DFT results

Crystal  Space group  System  Theory  Remark  Isotropic ²⁹Si hyperfine coupling a [MHz]  Axial ²⁹Si hyperfine coupling b (A∥ = a + 2b) [MHz]
diamond cubic Si  Fd-3m  Al on Si's site next to Zn on Si's site, charge 0, spin 1/2, about Cs symmetry, nucleus: Si with 4 Si at 2.35 to 2.36 Å, 2.35 Å from the atom with the most spin, mean of 2 alike  PBEsol on HSE06 geometries  the cell is far too small for this state; the isotropic part lacks core polarization  -1.65  -2.93